Formula; Symmetry; Case; Functional; Result
FeB-type ZrSi; -; +1.5% biaxial strain in the (010) plane, other dimensions held; GGA-PBE; "nearest-neighbor distance averaged over all atoms 2.629 angstrom; shortest Si–neighbor distance in the first coordination shell 2.495 angstrom; first-shell Si bond distance (max.) 2.978 angstrom"
Na4TiP2O9; Cmme; +6.75% shear strain between [010] and [100]; GGA-PBEsol; "nearest-neighbor distance averaged over all atoms 1.771 angstrom; shortest P–neighbor distance in the first coordination shell 1.524 angstrom; first-shell P bond distance (max.) 1.582 angstrom"
ordered Hf0.5Ti0.5B; P21/m; +1% biaxial strain in the (001) plane, other dimensions held; GGA-PBE; "nearest-neighbor distance averaged over all atoms 2.153 angstrom; shortest B–neighbor distance in the first coordination shell 1.863 angstrom; first-shell B bond distance (max.) 1.869 angstrom"
beta-InSe; -; -4.5% biaxial strain in the (0001) plane, other dimensions held; PBE+D3(BJ); "nearest-neighbor distance averaged over all atoms 2.617 angstrom; shortest In–neighbor distance in the first coordination shell 2.617 angstrom; first-shell In bond distance (max.) 2.763 angstrom"